Calculated properties

Q: What does rev-vdW-DF2 give for Si(ads) on Mo(110)?
A: The shortest Si–Mo bond length between adsorbate and surface is 2.43 Å.

Q: What does rev-vdW-DF2 give for surface-adsorbed cyclo-CH(SiCl₂)CHCHCHCH on Si-terminated, (10-11)-oriented hexagonal MoSi₂ (remark: some starts fell apart, so it may be short-lived)?
A: The shortest Si–Mo bond length between adsorbate and surface is 2.57 Å, the shortest bond from adsorbate Si to surface Si is 2.83 Å, the shortest C–Si bond length between adsorbate and surface is 1.92 Å, the maximum Cl–Si bond distance in the adsorbate is 2.17 Å, the Si–C bond length in the adsorbate is 1.92 Å and the largest C-C bond length inside the adsorbate is 1.56 Å.

Task: estimate the rev-vdW-DF2 result for SiHCl surface species on a Mo₅Si₃(110) slab with silicon termination.
Answer: shortest Si–Mo bond length between adsorbate and surface 2.52 Å, Si–H bond length in the adsorbate 1.50 Å and Si–Cl bond length in the adsorbate 2.11 Å